First-principles data

Q: What does RPBE//r2SCAN+rVV10 give for the reaction PH2C(CH3)3(g) → PHC(CH3)3* + H* (dissociative adsorption) at neighbouring atoms of two dimers in one row (bare Si and bare Si) on otherwise H-terminated Si(001)-(2×1) (2.36 nm² cell) (remark: not checked against measurements)?
A: The adsorption energy before reaction (negative if bound) is -0.74 eV and the reaction energy relative to the separated reactants is -1.81 eV.

Task: estimate the RPBE//r2SCAN+rVV10 result for the etch step (*Ge)2GeCl2 + Cl2(g) → (*Ge)GeCl3 + *GeCl (Cl2 breaking the Ge-Ge back bond; once the site has reacted with 1 Cl2) on Si0.5Ge0.5(100)-(2×1), with one Cl on each dimer atom (at a site where one Ge atom starts bonded to Cl at 2.14, Cl at 2.25, Ge at 2.43, Ge at 2.53 Å, 1.22 nm² cell) (remark: not checked against measurements; includes the strain of a crowded layer; one random arrangement of the alloy).
Answer: adsorption energy before reaction (negative if bound) 0.12 eV and reaction energy from the separated reactants to the product -1.27 eV

Task: estimate the HSE06-D3(BJ)//r2SCAN+rVV10 result for the reaction H(g) + Cl* → HCl(g) (abstraction by a radical) at a surface Si atom on Cl-covered Si(001)-2×1, with one C atom just under the site (2.36 nm² cell) (remark: not checked against measurements).
Answer: adsorption energy before reaction (negative if bound) -0.02 eV, reaction energy from separated reactants to separated products -0.29 eV, reaction energy from separated reactants to adsorbed products, before desorption -0.55 eV and desorption energy of the gas-phase product 0.26 eV

Q: What does HSE06-D3(BJ)//r2SCAN+rVV10 give for the reaction Ru(chd)(CO)3 → Ru(chd)(CO)2* + CO (neutral ligand's displacement; chd = 1,3-cyclohexadiene) on OH-terminated α-Al$_{2}$O$_{3}$(0001) with a bridging-OH coverage of 15.3 per nm² (1.37 nm² cell) (remark: not checked against measurements)?
A: The adsorption energy before reaction (negative if bound) is -0.85 eV, the reaction energy from separated reactants to separated products is 0.98 eV, the ΔE$_{rxn}$ from the separated reactants to the separated products, at the most favourable site found is 0.47 eV, the reaction energy from separated reactants to adsorbed products, before desorption is 0.70 eV and the desorption energy of the gas-phase product is 0.28 eV.

Q: What does rev-vdW-DF2//r2SCAN+rVV10 give for the reaction NH2N(CH3)2(g) → NH2* + N(CH3)2* (dissociative adsorption; NH2 goes to the N atom and N(CH3)2 to the Ga atom) at two top atoms that surface each other across a trough (bare Ga and bare N) on clean (10$\bar{1}$0) face of GaN (1.32 nm² cell) (remark: not checked against measurements)?
A: The adsorption energy before reaction (negative if bound) is -2.10 eV and the reaction energy relative to the separated reactants is -1.31 eV.

Task: estimate the rev-vdW-DF2//r2SCAN+rVV10 result for the reaction O-WF5* + H2O2 → O-WF4(OOH)* + HF (co-reactant's ligand exchange; following O-H* + WF6 → O-WF5* + HF; the grafted W is bonded to one O of the surface) on alpha-cristobalite SiO$_{2}$ (101) surface, single silanol coverage 4.9 /nm² (1.63 nm² cell) (remark: not checked against measurements).
Answer: adsorption energy before reaction (negative if bound) -0.71 eV, reaction energy from separated reactants to separated products 0.27 eV, ΔE$_{rxn}$ from the separated reactants to the separated products, at the most favourable site found -0.11 eV, reaction energy from separated reactants to adsorbed products, before desorption 0.18 eV and desorption energy of the gas-phase product 0.09 eV

Q: What does rev-vdW-DF2//r2SCAN+rVV10 give for the reaction SiMe3(NMe2) → SiMe3* + NMe2* (dissociative adsorption) on clean Cu(110) (1.08 nm² cell) (remark: not checked against measurements)?
A: The adsorption energy before reaction (negative if bound) is -0.91 eV and the reaction energy relative to the separated reactants is -0.72 eV.

Q: What does r2SCAN+rVV10 give for the etch step (*Ge)2GeF2 + HCl(g) → (*Ge)GeClF2 + *GeH (HCl breaking the Ge-Ge back bond; once the site has reacted with 1 HF) on H/Ge(100)-(2×1) with H-Ge-Ge-H dimers (1.28 nm² cell) (remark: not checked against measurements)?
A: The reactant adsorption energy (negative if bound) is -0.31 eV and the reaction energy from separated reactants to product is -0.24 eV.